{"compound": "RbK2LaBr6", "space_group": "R3, No. 146", "system": "biaxial ε_∥ = -1%, (0001) plane", "method": "DFT (PBEsol)", "energy relative to the unstrained cell [meV/atom]": 0.469, "mean in-plane stress, positive in tension [GPa]": -0.183}
{"compound": "YBi3O4Se2", "space_group": "Amm2, No. 38", "system": "biaxial ε_∥ = +1%, (001) plane", "method": "DFT (r2SCAN)", "energy relative to the unstrained cell [meV/atom]": 2.534, "mean in-plane stress, positive in tension [GPa]": 2.131}
{"compound": "Zn5S2SeTe2", "space_group": "R3m, No. 160", "system": "ε = +1.5% along [1-100], all other strain components zero", "method": "DFT (r2SCAN)", "energy relative to the unstrained cell [meV/atom]": 1.650, "uniaxial stress, positive in tension [GPa]": 1.467}
{"compound": "kesterite Cu2ZnGeTe4", "system": "biaxial ε_∥ = -1.5%, (001) plane", "method": "DFT (PBEsol)", "energy relative to the unstrained cell [meV/atom]": 2.652, "mean in-plane stress, positive in tension [GPa]": -1.106}
{"compound": "NiRhF6", "space_group": "R-3, No. 148", "system": "(0001) biaxial strain, ε_∥ = +2.4%, ε_⊥ = 0", "method": "PET-OMat-S (machine-learned potential)", "energy relative to the unstrained cell [meV/atom]": 2.495, "mean in-plane stress, positive in tension [GPa]": 1.300}
{"compound": "CsSrCO3F", "space_group": "P-6m2, No. 187", "system": "biaxial ε_∥ = +0.75%, (11-20) plane", "method": "PBEsol+D3(BJ)", "energy relative to the unstrained cell [meV/atom]": 0.204, "mean in-plane stress, positive in tension [GPa]": 0.739}
{"compound": "Na3InP2", "space_group": "Ibam, No. 72", "system": "biaxial ε_∥ = -2%, (001) plane", "method": "DFT (PBEsol)", "energy relative to the unstrained cell [meV/atom]": 2.341, "mean in-plane stress, positive in tension [GPa]": -0.759}
{"compound": "TiPtAl", "space_group": "P6_3/mmc, No. 194", "system": "+1.2% strain applied along the [11-20] axis", "method": "EAM (force field)", "energy relative to the unstrained cell [meV/atom]": 0.733, "uniaxial stress, positive in tension [GPa]": 1.216}
{"compound": "MoN2", "space_group": "P6_3/mmc, No. 194", "system": "+1.2% strain applied along the [11-20] axis", "method": "DFT (r2SCAN)", "energy relative to the unstrained cell [meV/atom]": 1.812, "uniaxial stress, positive in tension [GPa]": 5.296}
{"compound": "PbSnSe2", "space_group": "P4/mmm, No. 123", "system": "biaxial ε_∥ = -1.6%, (001) plane", "method": "DFT (PBEsol)", "energy relative to the unstrained cell [meV/atom]": 7.068, "mean in-plane stress, positive in tension [GPa]": -2.666}
{"compound": "MgZnO2", "space_group": "P4/mmm, No. 123", "system": "+1.5% strain applied along the [110] axis", "method": "optB88-vdW", "energy relative to the unstrained cell [meV/atom]": 1.393, "uniaxial stress, positive in tension [GPa]": 3.240}
{"compound": "CuNbO3", "space_group": "C2/m, No. 12", "system": "biaxial ε_∥ = +1.6%, (001) plane", "method": "DFT (r2SCAN)", "energy relative to the unstrained cell [meV/atom]": 2.214, "mean in-plane stress, positive in tension [GPa]": 1.593}
{"compound": "InGaTe2", "space_group": "I4/mcm, No. 140", "system": "ε = -1.5% along [100], all other strain components zero", "method": "BEEF-vdW", "energy relative to the unstrained cell [meV/atom]": 0.895, "uniaxial stress, positive in tension [GPa]": -0.487}
{"compound": "TaNbCu3Al3", "space_group": "P4mm, No. 99", "system": "biaxial ε_∥ = +1.5%, (001) plane", "method": "PET-OMAD-S (machine-learned potential)", "energy relative to the unstrained cell [meV/atom]": 4.416, "mean in-plane stress, positive in tension [GPa]": 3.165}
{"compound": "YHf2N3", "space_group": "P-3m1, No. 164", "system": "+2% strain applied along the [0001] axis", "method": "SevenNet-0 (machine-learned potential)", "energy relative to the unstrained cell [meV/atom]": 3.412, "uniaxial stress, positive in tension [GPa]": 4.451}
{"compound": "ilmenite-type LiNbO3", "system": "shear strain of +3% between the [1-100] and [11-20] directions", "method": "PET-OMat-S (machine-learned potential)", "energy relative to the unstrained cell [meV/atom]": 1.611, "shear stress [GPa]": 1.464}
{"compound": "In2Al2P3As", "space_group": "R3m, No. 160", "system": "+2% strain applied along the [0001] axis", "method": "PET-OMat-S+D3(BJ) (machine-learned potential)", "energy relative to the unstrained cell [meV/atom]": 3.347, "uniaxial stress, positive in tension [GPa]": 2.346}
{"compound": "InAl3As2Sb2", "space_group": "R3m, No. 160", "system": "biaxial ε_∥ = +3%, (0001) plane", "method": "r2SCAN+SOC", "energy relative to the unstrained cell [meV/atom]": 18.96, "mean in-plane stress, positive in tension [GPa]": 3.512}
{"compound": "Sr2AsBr", "space_group": "R-3m", "system": "+3.6% biaxial strain in the (0001) plane, other dimensions held", "method": "DFT (r2SCAN)", "energy relative to the unstrained cell [meV/atom]": 20.47, "mean in-plane stress, positive in tension [GPa]": 2.551}
{"compound": "KLi2SbS4", "space_group": "I-42m, No. 121", "system": "shear strain of +3% between the [110] and [001] directions", "method": "DFT (PBEsol)", "energy relative to the unstrained cell [meV/atom]": 0.964, "shear stress [GPa]": 0.443}
{"compound": "10H-ZnS", "space_group": "P63mc", "system": "+1.5% biaxial strain in the (11-20) plane, other dimensions held", "method": "DFT (LDA)", "energy relative to the unstrained cell [meV/atom]": 5.069, "mean in-plane stress, positive in tension [GPa]": 2.825}
{"compound": "GeSi3", "space_group": "Pmma, No. 51", "system": "+2% strain applied along the [100] axis", "method": "DFT (PBEsol)", "energy relative to the unstrained cell [meV/atom]": 3.784, "uniaxial stress, positive in tension [GPa]": 2.916}
{"compound": "Ga2BP3", "space_group": "P3m1", "system": "-2.25% biaxial strain in the (0001) plane", "method": "MS2", "energy relative to the unstrained cell [meV/atom]": 12.90, "mean in-plane stress, positive in tension [GPa]": -5.339}
{"compound": "CuAl", "space_group": "Pm-3m, No. 221", "system": "(001) biaxial strain, ε_∥ = +2.4%, ε_⊥ = 0", "method": "PET-OMat-S (machine-learned potential)", "energy relative to the unstrained cell [meV/atom]": 10.35, "mean in-plane stress, positive in tension [GPa]": 4.894}